With r²SCAN, we obtain for boron at a Σ5 coincidence-site-lattice symmetric tilt boundary in fcc Cu, (310) plane and [001] tilt axis (1.24 solute atoms per nm²) (remark: this method missed its lab check) an energy change on moving the solute from its most stable bulk Cu site to the most stable segregation site (negative if bound) of -1.65 eV.